{"compound": "CHNH* → CH* + NH* on D0₂₃ ZrAl3(110) (Al-terminated)", "method": "rev-vdW-DF2", "remark": "not checked against measurements", "energy of reaction with all species adsorbed separately [eV]": -0.94}
{"compound": "Y2O3(111) (bixbyite), fluorinated with 9.3 F atoms per nm²", "system": "etch step *YF3 + *O + HF(g) + HF(g) → *YF3-F + *O-H + HF(g) (HF splitting its H-F bond over YF3 and O, with a second HF as the proton's relay), 1.94 nm² surface cell", "method": "r2SCAN+rVV10", "remark": "not checked against measurements; an adsorbed atom ends beneath the surface; the surface has many forms, and lower ones may exist", "reaction energy ΔE at the most favourable site found (isolated reactants to isolated products) [eV]": -0.74}
{"compound": "the reaction SiFI* → SiF* + I* on Co/Si-terminated CoSi2(110)", "method": "rev-vdW-DF2", "remark": "not checked against measurements", "energy of reaction with all species adsorbed separately [eV]": -0.61}
{"compound": "splitting of Zn(C2H5)Cl* into co-products ZnCl* and C2H5* on the (111) face of iridium", "method": "RPBE//rev-vdW-DF2", "remark": "this method puts whole depositions too far uphill; a bond is so stretched that an adsorbate may be little more than its pieces", "energy of reaction with all species adsorbed separately [eV]": -0.62}
{"compound": "surface reaction SiBrCl(ads) → SiBr(ads) + Cl(ads) on ScSi(010) with mixed Sc/Si termination (c < a < b)", "method": "r2SCAN+rVV10//rev-vdW-DF2", "remark": "not checked against measurements; an adsorbate has partly split", "energy of reaction with all species adsorbed separately [eV]": -1.45}
{"compound": "HI* → H* + I* on C2H5-precovered Ru(0001) (5.9 C2H5/nm²)", "system": "surface cell area 1.02 nm²", "method": "optB88-vdW//rev-vdW-DF2", "remark": "not checked against measurements", "energy of reaction with all species adsorbed separately [eV]": -1.99}
{"compound": "BHBr2* → BBr2* + H* on W(110)", "method": "r2SCAN+rVV10//rev-vdW-DF2", "remark": "not checked against measurements", "energy of reaction with all species adsorbed separately [eV]": -0.17}
{"compound": "fragmentation Ta(CH3O)5(NH)(a) → Ta(CH3O)5(a) + NH(a) on (10-11)-oriented ε-TaN with nitrogen termination", "method": "rev-vdW-DF2", "remark": "this method puts whole depositions too far uphill", "energy of reaction with all species adsorbed separately [eV]": -0.94}
{"compound": "glassy WO3", "system": "reaction W-O + H2O → W-OH + H-O of one molecule with one W-O bond, one representative site, d(W–O) = 1.83 Å, ∠W–O–W = 112°, attacked W bound to 6 O, leaving O to 2 W", "method": "rev-vdW-DF2 on r2SCAN+rVV10 geometries", "remark": "the same calculation in r2SCAN+rVV10 missed its lab check on reaction energies; a learned potential made the glass; its cells are open ones, with large voids; the search is unsure in glasses with a metal; the attacked bond doesn't fully break", "overall reaction energy from the free gas molecule and guest-free glass to the product (negative if downhill) [eV]": 0.05}
{"compound": "Ge-terminated Si(001)-2×1, otherwise clean", "system": "reaction SiHCl* → SiH* + Cl* (decomposition of an adsorbed fragment; the group's Cl moves to a surface Ge atom that is two bonds from its site) bridging the two atoms of one dimer (Ge and Ge), 2.36 nm² supercell", "method": "RPBE//r2SCAN+rVV10", "remark": "not checked against measurements; other bonds change too", "ΔE [eV]": 0.54}
{"compound": "HCHO* → HCO* + H* on Al/Cu-terminated η2-CuAl(001) (axes b < c < a)", "method": "rev-vdW-DF2", "remark": "not checked against measurements", "energy of reaction with all species adsorbed separately [eV]": 0.70}
{"compound": "the reaction Si2H6* + Cl* → SiH3SiH2* + HCl* on Ru/Si-terminated CsCl-type RuSi(110) precovered with 7.2 Cl per nm²", "system": "0.97 nm² cell", "method": "optB88-vdW//rev-vdW-DF2", "remark": "not checked against measurements; the surface itself rearranges; the layer rearranges into a higher form than its reference, and a lower one may exist; an adsorbed state may be short-lived; an adsorbate has partly split", "energy of reaction with all species adsorbed separately [eV]": 0.56}
{"compound": "fluorinated α-Al2O3(0001), θ(F) = 15.3 nm⁻²", "system": "ligand transfer F* + TaCl5 → Cl* + TaFCl4, which hands Cl to a top Al atom (originally bonded to 3 O and 3 F), 1.37 nm² surface cell", "method": "ωB97M-V//r2SCAN+rVV10", "remark": "not checked against measurements; a surface atom is also pulled from its site; the product has a lower form", "reaction energy from the separated reactants to the separated products [eV]": 2.42, "reaction energy of the product desorption step [eV]": 0.80}
{"compound": "the reaction Ni(CH3CH(CH2)CH3)Cl* → Ni(CH3C(CH2)CH3)Cl* + H* on Al-terminated Ni2Al3(10-11)", "method": "rev-vdW-DF2", "remark": "this method puts whole depositions too far uphill", "energy of reaction with all species adsorbed separately [eV]": -0.11}
{"compound": "H loss from adsorbed CHCCHCC to give CCCHCC* and H* on the Al/Co termination of CoAl(110) after preadsorption of 4.4 O atoms nm⁻²", "system": "surface cell area 0.91 nm²", "method": "rev-vdW-DF2", "remark": "not checked against measurements; the layer rearranges into a lower form than its reference", "energy of reaction with all species adsorbed separately [eV]": -0.37}
{"compound": "amorphous As2Se3", "system": "reaction Se-Se + HF → Se-F + H-Se of one molecule with one Se-Se bond, at one 2.33 Å bond picked as typical, with the attacked Se bonded to 1 Se and 1 As, and the leaving Se to 1 Se and 1 As at an angle of 103° to the bond", "method": "rev-vdW-DF2 on r2SCAN+rVV10 geometries", "remark": "the same calculation in r2SCAN+rVV10 missed its lab check on reaction energies; a learned potential made the glass", "overall reaction energy from the free gas molecule and guest-free glass to the product (negative if downhill) [eV]": 1.33}
{"compound": "otherwise clean Si(001)-2×1, strained by +3.0% in its plane", "system": "reaction SiH3* → SiH2* + H* (decomposition of an adsorbed fragment; the group's H moves to a surface Si atom that is two bonds from its site) at the two atoms of one dimer (Si-SiH3 and Si-H), 2.51 nm² cell", "method": "r2SCAN+rVV10", "remark": "not checked against measurements; a bare dimer is flat rather than buckled in some state; its electronic state is in doubt; on this stretched face a flat dimer may be lower", "reaction energy ΔE [eV]": 0.38}
{"compound": "OC(O)CHC(O)O* → OC(O)CHCO* + O* on Pt(111)", "method": "rev-vdW-DF2", "remark": "not checked against measurements", "energy of reaction with all species adsorbed separately [eV]": 0.01}
{"compound": "otherwise clean AlAs(110)", "system": "reaction H* + H* → H2(g) (recombinative desorption) at two bonded surface atoms (Al-H and As-H), 1.36 nm² cell", "method": "rev-vdW-DF2//r2SCAN+rVV10", "remark": "not checked against measurements", "reaction energy ΔE with the products at infinite separation [eV]": 0.14, "reaction energy with the products still adsorbed [eV]": 0.06, "energy cost of releasing the product molecule from the surface into the gas phase [eV]": 0.08}
{"compound": "organosilicate glass (SiCOH) with one methyl group to each Si (modelled as Si22C22O33H66)", "system": "reaction Si-CH3 + CH3OH → Si-OCH3 + CH4 of one molecule with one Si-CH3 bond, at one 1.85 Å bond picked for a low product, with the attacked Si bonded to 3 O and 1 C, and the leaving C to 3 H and 1 Si at angles of 111°, 111° and 112° to the bond", "method": "rev-vdW-DF2 on r2SCAN+rVV10 geometries", "remark": "the same calculation in r2SCAN+rVV10 missed its lab check on reaction energies; the glass is a bond-switching model", "net reaction energy (zero at infinitely separated molecule and glass, byproduct evolved as free gas, exothermic negative) [eV]": -1.30}
{"compound": "reaction Ni(iPr-dad)2* + O* → Ni(iPr-dad)* + CH3CH(CH3)NCH(O)CHNCH(CH3)CH3* on Ni(111)", "system": "iPr-dad: 1,4-diisopropyl-1,4-diazabutadiene", "method": "RPBE//rev-vdW-DF2", "remark": "this method puts whole depositions too far uphill", "energy of reaction with all species adsorbed separately [eV]": -0.13}
{"compound": "conversion of adsorbed Hf(NH3)Br4 to adsorbed Hf(HBr)(NH2)Br3 on the Hf/N-terminated HfN(100) surface", "method": "rev-vdW-DF2", "remark": "this method puts whole depositions too far uphill", "energy of reaction with all species adsorbed separately [eV]": 1.51}
{"compound": "loss of one O atom from adsorbed CH3CCHC(CH3)O to the surface, forming CH3CCHCCH3* and O*, on Al-terminated NiAl(100)", "method": "r2SCAN+rVV10//rev-vdW-DF2", "remark": "not checked against measurements", "energy of reaction with all species adsorbed separately [eV]": -1.32}
{"compound": "reaction SiCl3OCH(CH2N(CH3)2)(CH3)* ⟶ SiCl2OCH(CH2N(CH3)2)(CH3)* + Cl* on a NiSi(010) slab terminated by Ni and Si (cell axes ordered b < a < c)", "method": "RPBE//rev-vdW-DF2", "remark": "not checked against measurements; the surface itself rearranges; may include a sideways shift of the top layer, which this method favours", "energy of reaction with all species adsorbed separately [eV]": -0.81}